First-principles data

According to r²SCAN + SOC, free carriers (electrons) in Se2Te in R-3m (remark: The undoped crystal's own electrons and holes change the coefficient by 10 μV/K or more up to 10¹⁸ per cm³ at 300 K, up to 10¹⁹ at 600 K and up to 10²⁰ at 900 K, and the second set's often at heavier doping and lower temperature too. Those values hang on the gap, and on giving electrons and holes the same relaxation time. r2SCAN usually makes a gap too narrow. HSE06 gives these bands a gap of 0.32 eV) has a Seebeck coefficient at 900 K and a carrier concentration of 1e+18 cm⁻³ of -35 μV K⁻¹, a Seebeck coefficient at 900 K and a carrier concentration of 1e+19 cm⁻³ of -67 μV K⁻¹ and a Seebeck coefficient at 900 K and a carrier concentration of 1e+20 cm⁻³ of -130 μV K⁻¹. At the r²SCAN + SOC level, holes in the valence band of Cd2MgTe3 in Cc shows a Seebeck coefficient at 900 K and a carrier concentration of 1e+18 cm⁻³ of 650 μV K⁻¹, a Seebeck coefficient at 900 K and a carrier concentration of 1e+19 cm⁻³ of 452 μV K⁻¹, a Seebeck coefficient at 900 K and a carrier concentration of 1e+20 cm⁻³ of 259 μV K⁻¹ and a Seebeck coefficient at 900 K and a carrier concentration of 1e+21 cm⁻³ of 96 μV K⁻¹. According to r²SCAN + SOC, electrons in cubic Ba2BiTaO6 in Fm-3m has a Seebeck coefficient at 900 K and a carrier concentration of 1e+18 cm⁻³ of -704 μV K⁻¹, a Seebeck coefficient at 900 K and a carrier concentration of 1e+19 cm⁻³ of -506 μV K⁻¹, a Seebeck coefficient at 900 K and a carrier concentration of 1e+20 cm⁻³ of -311 μV K⁻¹ and a Seebeck coefficient at 900 K and a carrier concentration of 1e+21 cm⁻³ of -137 μV K⁻¹. According to r²SCAN + SOC, free carriers (electrons) in O6Pd2PtZn in Cmmm (remark: The undoped crystal's own electrons and holes change the coefficient by 10 μV/K or more up to 10²⁰ per cm³ at 300 K, up to 10²¹ at 600 K and up to 10²¹ at 900 K, and the second set's often at heavier doping and lower temperature too. Those values, of which some even have their sign reversed, hang on the overlap, and on giving electrons and holes the same relaxation time. r2SCAN can close a real gap. HSE06 gives these bands a gap of 0.11 eV) has a Seebeck coefficient at 900 K and a carrier concentration of 1e+18 cm⁻³ of 69 μV K⁻¹, a Seebeck coefficient at 900 K and a carrier concentration of 1e+19 cm⁻³ of 68 μV K⁻¹, a Seebeck coefficient at 900 K and a carrier concentration of 1e+20 cm⁻³ of 59 μV K⁻¹ and a Seebeck coefficient at 900 K and a carrier concentration of 1e+21 cm⁻³ of -38 μV K⁻¹. According to r²SCAN + SOC, holes in the valence band of AsSSi in P-1 has a Seebeck coefficient at 900 K and a carrier concentration of 1e+18 cm⁻³ of 681 μV K⁻¹, a Seebeck coefficient at 900 K and a carrier concentration of 1e+19 cm⁻³ of 484 μV K⁻¹, a Seebeck coefficient at 900 K and a carrier concentration of 1e+20 cm⁻³ of 288 μV K⁻¹ and a Seebeck coefficient at 900 K and a carrier concentration of 1e+21 cm⁻³ of 109 μV K⁻¹. According to r²SCAN + SOC, electrons in ZnSiO3 in Ibam has a Seebeck coefficient at 900 K and a carrier concentration of 1e+18 cm⁻³ of -533 μV K⁻¹, a Seebeck coefficient at 900 K and a carrier concentration of 1e+19 cm⁻³ of -337 μV K⁻¹ and a Seebeck coefficient at 900 K and a carrier concentration of 1e+20 cm⁻³ of -155 μV K⁻¹. According to HSE06 + SOC, holes in LaY7O12 in C2/c has a Seebeck coefficient at 900 K and a carrier concentration of 1e+18 cm⁻³ of 831 μV K⁻¹, a Seebeck coefficient at 900 K and a carrier concentration of 1e+19 cm⁻³ of 632 μV K⁻¹, a Seebeck coefficient at 900 K and a carrier concentration of 1e+20 cm⁻³ of 434 μV K⁻¹ and a Seebeck coefficient at 900 K and a carrier concentration of 1e+21 cm⁻³ of 235 μV K⁻¹. According to r²SCAN + SOC, electrons in KSn2Cl5 in I4/mcm has a Seebeck coefficient at 900 K and a carrier concentration of 1e+18 cm⁻³ of -670 μV K⁻¹, a Seebeck coefficient at 900 K and a carrier concentration of 1e+19 cm⁻³ of -473 μV K⁻¹, a Seebeck coefficient at 900 K and a carrier concentration of 1e+20 cm⁻³ of -281 μV K⁻¹ and a Seebeck coefficient at 900 K and a carrier concentration of 1e+21 cm⁻³ of -132 μV K⁻¹. At the r²SCAN + SOC level, holes in LaBN2 in P-1 shows a Seebeck coefficient at 900 K and a carrier concentration of 1e+18 cm⁻³ of 778 μV K⁻¹, a Seebeck coefficient at 900 K and a carrier concentration of 1e+19 cm⁻³ of 579 μV K⁻¹, a Seebeck coefficient at 900 K and a carrier concentration of 1e+20 cm⁻³ of 382 μV K⁻¹ and a Seebeck coefficient at 900 K and a carrier concentration of 1e+21 cm⁻³ of 190 μV K⁻¹. According to HSE06 + SOC, holes in the valence band of potassium lanthanum sulfide in R-3m has a Seebeck coefficient at 900 K and a carrier concentration of 1e+18 cm⁻³ of 846 μV K⁻¹, a Seebeck coefficient at 900 K and a carrier concentration of 1e+19 cm⁻³ of 647 μV K⁻¹, a Seebeck coefficient at 900 K and a carrier concentration of 1e+20 cm⁻³ of 451 μV K⁻¹ and a Seebeck coefficient at 900 K and a carrier concentration of 1e+21 cm⁻³ of 264 μV K⁻¹. At the r²SCAN + SOC level, electrons in Sb2Se3 in R-3c (remark: The undoped crystal's own electrons and holes change the coefficient by 10 μV/K or more up to 10¹⁹ per cm³ at 300 K, up to 10²⁰ at 600 K and up to 10²⁰ at 900 K, and the second set's often at heavier doping and lower temperature too. Those values hang on the gap, and on giving electrons and holes the same relaxation time. r2SCAN usually makes a gap too narrow. HSE06 gives these bands a gap of 0.30 eV) shows a Seebeck coefficient at 900 K and a carrier concentration of 1e+18 cm⁻³ of -38 μV K⁻¹, a Seebeck coefficient at 900 K and a carrier concentration of 1e+19 cm⁻³ of -63 μV K⁻¹, a Seebeck coefficient at 900 K and a carrier concentration of 1e+20 cm⁻³ of -195 μV K⁻¹ and a Seebeck coefficient at 900 K and a carrier concentration of 1e+21 cm⁻³ of -110 μV K⁻¹. According to r²SCAN + SOC, free carriers (electrons) in Cl3NPr2 in Ibam has a Seebeck coefficient at 900 K and a carrier concentration of 1e+18 cm⁻³ of -749 μV K⁻¹, a Seebeck coefficient at 900 K and a carrier concentration of 1e+19 cm⁻³ of -551 μV K⁻¹, a Seebeck coefficient at 900 K and a carrier concentration of 1e+20 cm⁻³ of -353 μV K⁻¹ and a Seebeck coefficient at 900 K and a carrier concentration of 1e+21 cm⁻³ of -160 μV K⁻¹. At the HSE06 + SOC level, electrons in SeS in C2 shows a Seebeck coefficient at 900 K and a carrier concentration of 1e+18 cm⁻³ of -754 μV K⁻¹, a Seebeck coefficient at 900 K and a carrier concentration of 1e+19 cm⁻³ of -556 μV K⁻¹, a Seebeck coefficient at 900 K and a carrier concentration of 1e+20 cm⁻³ of -359 μV K⁻¹ and a Seebeck coefficient at 900 K and a carrier concentration of 1e+21 cm⁻³ of -175 μV K⁻¹. According to HSE06 + SOC, free carriers (electrons) in Ag2O12SrV4 in P4/nbm (remark: The electrons are so heavy that they may hop rather than move in bands, which the calculation assumes) has a Seebeck coefficient at 900 K and a carrier concentration of 1e+18 cm⁻³ of -825 μV K⁻¹, a Seebeck coefficient at 900 K and a carrier concentration of 1e+19 cm⁻³ of -627 μV K⁻¹, a Seebeck coefficient at 900 K and a carrier concentration of 1e+20 cm⁻³ of -428 μV K⁻¹ and a Seebeck coefficient at 900 K and a carrier concentration of 1e+21 cm⁻³ of -229 μV K⁻¹. According to HSE06 + SOC, free carriers (electrons) in Ba3Cu2Mg2P4 in P-3m1 has a Seebeck coefficient at 900 K and a carrier concentration of 1e+18 cm⁻³ of -28 μV K⁻¹, a Seebeck coefficient at 900 K and a carrier concentration of 1e+19 cm⁻³ of -445 μV K⁻¹, a Seebeck coefficient at 900 K and a carrier concentration of 1e+20 cm⁻³ of -299 μV K⁻¹ and a Seebeck coefficient at 900 K and a carrier concentration of 1e+21 cm⁻³ of -137 μV K⁻¹. According to HSE06 + SOC, holes in the valence band of Ba2HfO4 in Pbam has a Seebeck coefficient at 900 K and a carrier concentration of 1e+18 cm⁻³ of 830 μV K⁻¹, a Seebeck coefficient at 900 K and a carrier concentration of 1e+19 cm⁻³ of 632 μV K⁻¹, a Seebeck coefficient at 900 K and a carrier concentration of 1e+20 cm⁻³ of 434 μV K⁻¹ and a Seebeck coefficient at 900 K and a carrier concentration of 1e+21 cm⁻³ of 238 μV K⁻¹.